{"formula": "Ti4Ir2Cu3", "sg": "P-3m1", "xc": "r²SCAN", "average Bader volume per Ti atom [Å³]": 9.9, "average Bader volume per Ir atom [Å³]": 24.0, "average Bader volume per Cu atom [Å³]": 14.1}
{"formula": "MnPt12Sn3", "sg": "P4/mmm, no. 123", "case": "119Sn Mössbauer spectroscopy", "xc": "r²SCAN", "mean isomer shift δ with respect to CaSnO3 or SnO2 [mm/s]": 1.42}
{"formula": "Pd6Pt2Cu", "sg": "C2/m, no. 12", "xc": "r²SCAN", "optical dielectric constant (real part, 633 nm)": -19, "ε2 at 633 nm": 17}
{"formula": "Ba3Au4Zn7", "sg": "C2/m, no. 12", "xc": "r²SCAN", "optical dielectric constant (real part, 633 nm)": -7.5, "ε2 at 633 nm": 16}